Simulation summary

formula	space group	case	theory	remark	result
H in an interstitial site at the commensurate RuAl(110)/TiN(111) interface with Ti termination on the TiN side	-	one solute atom per 1.64 nm², matched at 13:21 surface cells, rotated by 11.3°, TiN strained by 1.7% and -1.2%	RPBE	the same calculation in r2SCAN missed its lab check; an idealized interface, with no sites tried inside the TiN; the conductor would break within itself first	Rice-Wang change in the work of separation per solute atom (negative if embrittling) (solute on the RuAl fracture surface) -0.45 eV
NiSi	No. 62	platinum atom occupying a nickel lattice site (Pt_Ni), rich limits set by the pure elements or spontaneous vacancies, ignoring other compounds	RPBE on r2SCAN geometries	not checked against measurements	solution energy (Ni-rich, Pt from bulk Pt) -0.26 eV; solution energy (Si-rich, Pt from bulk Pt) -1.19 eV
H interstitial in amorphous In-Ga-Zn-O (In:Ga:Zn = 1:3:6)	-	154-atom sample no. 7	HSE06 + transition-state theory with r2SCAN prefactors	a learned potential made the glass; the activation energy is too high, to judge by measurements	activation energy of the defect's diffusivity (charge +1, 100 to 400 °C) 1.15 eV; log10 of the diffusivity's Arrhenius prefactor in cm²/s (charge +1, 100 to 400 °C) -1.2
amorphous In-Ga-Zn-O (In:Ga:Zn = 1:2:1)	-	O atom (bonded to 1 In and 2 Ga; to 1 In, 2 Ga and 1 Zn without the defect; 3.79 Å from the defect) at an O vacancy (charge 0; the missing O was bonded to 1 In and 2 Ga; nearest metals In at 1.6 Å, Ga at 1.7 Å, Ga at 2.9 Å, In at 3.1 Å and Zn at 3.4 Å)	LAK on r2SCAN geometries	such values missed their lab check; a learned potential made the glass; includes a lasting rearrangement of the glass	quadrupole coupling C_Q of ¹⁷O 4.62 MHz
w-AlN	-	carbon–vacancy complex (C_N–V_N), charge +1, spin 1/2, about Cs symmetry, nucleus: Al with 3 N at 1.84 to 1.90 Å, 3.42 Å from the atom with the most spin	HSE	the isotropic part lacks core polarization	isotropic ²⁷Al hyperfine coupling a 44.2 MHz; axial ²⁷Al hyperfine coupling b (A∥ = a + 2b) 7.93 MHz
alpha-quartz SiO2	P3221	Se on O's site, charge -1, spin 1/2, about C1 symmetry, nucleus: O with 2 Si at 1.58 to 1.67 Å, 1.67 Å from the atom with the most spin	r2SCAN on HSE06 geometries	this charge is never the stable one	quadrupole coupling eQVzz/h of ¹⁷O -5.27 MHz; net spin on the atom (in its Voronoi cell) 0.013 electrons
gas-phase reaction Ta(NEt)Et3 → Ta(NEt)HEt2 + C2H4	-	-	PBE0-D3(BJ)//ωB97M-V	not checked against measurements; the saddle lies below the separated products	activation enthalpy at 298 K (one step) 121.6 kJ/mol
amorphous In-Ga-Zn-O (In:Ga:Zn = 3:1:1)	-	O atom (bonded to 2 In and 2 Ga; 3.02 Å from the defect) at an O vacancy holding one H (charge -1; as H on metal; the missing O was bonded to 2 In and 2 Zn; nearest metals Ga at 1.6 Å, In at 1.6 Å, Zn at 2.1 Å, Ga at 3.2 Å and Zn at 3.4 Å)	r²SCAN	such values missed their lab check; a learned potential made the glass; it may ionize in a larger cell; metals trap two of the electrons, and in HSE06 such forms are almost never as stable as charge +1	quadrupole coupling C_Q of ¹⁷O 3.55 MHz; field-gradient asymmetry η 0.79
A-type La2O3	-	nitrogen–vacancy complex (N_O–V_O), in the lowest form on its migration path	HSE	a rival form or path lies close; not checked against measurements	relaxation volume (charge -1, Fermi level at the valence band top) 10.6 Å³; relaxation volume (charge -1, Fermi level at the conduction band bottom) 9.8 Å³
gas-phase reaction Si(CH3)3(N(CH3)2) + cyclo[NHSiH2NHSiH2] → Si(CH3)3(NHSiH2NHSiH2N(CH3)2)	-	second reactant: a molecular model of a silazane ring of two Si; surface modeled: silicon nitride	ωB97X-D3(BJ)	a structure keeps a stray imaginary mode	Si-N distance (reacting bond in the second reactant) 1.73 Å; Si-N Mayer bond order (reacting bond in the second reactant) 1.05; Hirshfeld charge on the Si at the reaction site in the second reactant 0.42 e
intermediate in the gas-phase ligand metathesis MoO2I2 + AlH3 → MoH(O)2I + AlH2I	-	singlet, with both the old and the new bonds	ωB97M-V//ωB97X-D3(BJ)	not checked against measurements	enthalpy at 298 K relative to the separated reactants -81.5 kJ/mol
Cu	No. 225	open step along [11-2] on the (111) surface, unreconstructed, one layer high, from the vicinal (465) surface with terraces 12.6 Å wide	r2SCAN+rVV10 on rescaled PBEsol geometries	this method missed its lab check	step formation energy per period 633 meV; step formation energy per length 144.7 meV/Å
YNi12B6	No. 166	r2SCAN structure	r2SCAN + Boltzmann transport with a constant mean free path	this method missed its lab check; the bands' parts of the mean Hall coefficient nearly cancel, so unequal scattering could change even its sign	apparent carrier density from the size of the mean Hall coefficient at 295 K 22.0 ×10²² cm⁻³; Hall mobility at 295 K per nm of mean free path 0.206 cm²/(V s)
Cl-covered Si(001)-2×1	-	neutral Ge atom on Si's site, 2.36 nm² cell	r2SCAN+rVV10	this method missed its lab check	segregation energy from the ninth atomic layer to the sixth atomic layer (negative if favourable) 0.00 eV
V_O near the a-HfO2/a-InGaZn4O7 interface	-	1.8 Å into the amorphous InGaZn4O7 from interface 1, total charge +2, reaction: H in the O vacancy + H on a nearby anion → the vacancy + H2	HISS	one path at one site in one model; the reactants have a lower arrangement; not checked against measurements	forward barrier 1.16 eV; reaction energy (final less initial state) 0.92 eV
polar orthorhombic (Pca21) Hf0.5Zr0.5O2 with Gd on 3.12% of the cation sites and F on 1.56% of the anion sites	-	stress-free, one quasi-random Zr16Hf15GdO63F cell, uniform polarization reversal with the polar and spacer layers swapping roles	r²SCAN	not checked against measurements	energy of the reversed state relative to the start, with the dopants left in place 14.8 meV per formula unit; spontaneous polarization (half the charge switched along c) 50.3 μC/cm²
the aqueous cleavage of the Si-Si bond of SiH(OSiH3)2-SiH3 (a cluster model of silicon's native oxide) by HF	-	3 further explicit waters, etchant at 1 mol/L, associative path	r2SCAN-D4/SMD//B3LYP-D4	this method missed its lab check; the change with temperature is unreliable	log10 of the Eyring rate per bond in s⁻¹ (80 °C, 1 mol/L of etchant) -1.1
W_2 on hydroxylated α-Al2O3(0001) (15.3 bridging OH nm⁻²)	-	lowest form found, unreacted with the surface	rev-vdW-DF2	the same calculation in r2SCAN+rVV10 missed its lab check; may include a change of the surface itself; rests on an intact structure that is metastable against reacting with the surface	binding energy per atom against isolated adatoms (positive if bound) 2.10 eV; energy to detach one atom as an isolated adatom 4.21 eV; energy per atom relative to the bulk metal 5.37 eV; binding energy per atom against free atoms (positive if bound) 3.37 eV
a-InGaZnO4 obtained at a quenching rate of 3 K ps⁻¹	-	O atom (bonded to 2 Ga and 1 Zn; 3.37 Å from the defect) at an O vacancy holding one H (charge +1; as H on metal; the missing O was bonded to 1 Ga and 3 Zn; nearest metals Ga at 1.8 Å, Zn at 1.9 Å, Zn at 2.9 Å, Zn at 3.1 Å and Ga at 3.3 Å)	r²SCAN	such values missed their lab check; a learned potential made the glass; includes a lasting rearrangement of the glass	quadrupole coupling C_Q of ¹⁷O 4.60 MHz; field-gradient asymmetry η 0.17
Hf2Si2O5N2 with an amorphous structure	-	reaction Si-N + NH3 → Si-NH2 + H-N of one molecule with one Si-N bond, at one 1.78 Å bond picked for a low transition state, with the attacked Si bonded to 2 O and 2 N, and the leaving N to 1 Si and 3 Hf at angles of 98°, 112° and 136° to the bond	r2SCAN+rVV10	this method missed its lab check on reaction energies; a learned potential made the glass; other bonds change too; the search is unsure in glasses with a metal	free energy of reaction (each gas at 1 bar, 25 °C) 0.11 eV; free energy of reaction (each gas at 1 bar, 400 °C) 0.74 eV; free energy of reaction (each gas at 1 bar, 900 °C) 1.54 eV
gaseous [W(OEt)5]2	-	-	r2SCAN-D4//PBE0-D3(BJ)	a ground state's spin is unsure	energy of the singlet relative to the triplet -41.3 kJ/mol
polar orthorhombic (Pca21) ZrO2 with Ta on 6.25% of the cation sites and N on 3.12% of the anion sites	-	stress-free, one quasi-random Zr30Ta2O62N2 cell, single domain, axis 1 the long one and 3 along the polarization as counted from fluorite	GGA-PBEsol	not checked against measurements	elastic constant C11 365 GPa; elastic constant C22 379 GPa; elastic constant C33 373 GPa; elastic constant C23 128 GPa; elastic constant C13 112 GPa; elastic constant C12 143 GPa
glassy In2O3	-	In atom (bonded to 6 O at 2.03 to 2.32 Å), defect-free, quenched sample 2	r²SCAN	such values missed their lab check, which had only other elements; a learned potential made the glass	quadrupole coupling C_Q of ¹¹⁵In -260 MHz; field-gradient asymmetry η 0.70
amorphous In-Ga oxide (In:Ga = 1:2)	-	O atom (bonded to 3 Ga; 3.19 Å from the defect) at an O vacancy holding one H (charge -1; as H on metal; the missing O was bonded to 2 In and 2 Ga; nearest metals Ga at 1.9 Å, Ga at 2.4 Å, In at 2.5 Å, In at 2.6 Å and In at 2.7 Å)	r²SCAN	not checked against measurements; a learned potential made the glass; metals trap two of the electrons, and in HSE06 such forms are almost never as stable as charge +1; without the cell's charged background, about 0.2 eV higher per unit of positive charge; with the core hole its sign may differ	initial-state O 1s binding-energy shift (relative to its element's mean in the defect-free film) -0.45 eV; initial-state O 1s binding-energy shift (relative to the same atom without the defect) 0.17 eV